Calculated properties

According to harmonic transition-state theory on optB88-vdW//rev-vdW-DF2, N2H4* → NH2NH* + H* on Ir(211) precovered with 1.8 CH2CHCH2/nm² (simulation cell of 1.09 nm² in the surface plane) (remark: the same calculation in rev-vdW-DF2 missed its lab check on clean surfaces' barriers) has a log10 of the forward rate coefficient in s⁻¹ at 200 °C of 8.6, a log10 of the forward rate coefficient in s⁻¹ at 300 °C of 9.3, a log10 of the forward rate coefficient in s⁻¹ at 400 °C of 9.9 and a log10(k_rev/s⁻¹) at 300 °C, per site at unit coverages of 1.9.